Calculated properties

When Al2BaBi2O12Pb3 (I4mm, tetragonal) is calculated with DFT (r2SCAN), the ρ is 8.914 g/cm^3, the average distance from each atom to its closest neighbor is 2.121 Å, the a is 5.732 Å, the c is 16.13 Å and the average of the 6 shortest interatomic distances from the Bi site is 2.067 Å.